DFT results

* ThLi2TeO6 in P42/m, tetragonal: r2SCAN energy of formation -2.38 eV/atom
* ZnCo4S5 in R3m: r²SCAN+rVV10 energy of formation -0.56 eV/atom
* Co2Mn3Y in Cmmm, orthorhombic: r2SCAN energy of formation -0.06 eV/atom
* AgGaTe2 in P-4m2: r²SCAN+rVV10 energy of formation -0.27 eV/atom; vs lab value: AgGaTe2 (I-42d): formation enthalpy = -119.6 kJ/mol (298 K, EMF)
* BaWO4 (barium tungstate) in I-42m, tetragonal: r2SCAN energy of formation -2.79 eV/atom; vs lab value: BaWO4 (I41/a): formation enthalpy = -407 kcal/mol (298 K)
* Al2MgGe2 in P-3m1, trigonal: PBE energy of formation -0.09 eV/atom
* In2CaTe4 in Cccm, orthorhombic: r2SCAN energy of formation -0.83 eV/atom
* Mg2CoH7 in Fm-3m, no spin: r2SCAN energy of formation -0.10 eV/atom
* MgLi2Si in F-43m, cubic: r2SCAN energy of formation -0.26 eV/atom
* Bi3HgMg2Cs3 in Pmmn, orthorhombic: r²SCAN+rVV10 energy of formation -0.54 eV/atom
* ordered Cs1.25Na0.75Se in R3, rhombohedral: PBE energy of formation -1.03 eV/atom
* Ni4La4O11 in C2/c, monoclinic: r²SCAN+U energy of formation -2.52 eV/atom
* TaTl3S4 in I-42d, tetragonal: r2SCAN energy of formation -0.81 eV/atom
* chalcopyrite ZnSnN2 in I-42d: r2SCAN energy of formation -0.08 eV/atom
* CrIBr2 in P1, triclinic: r²SCAN+rVV10 energy of formation -0.92 eV/atom; vs lab value: CrIBr2 (phase not stated): formation enthalpy = -79 kcal/mol (298 K)
* Sn2Pt6Si in P-62m, hexagonal: r2SCAN energy of formation -0.47 eV/atom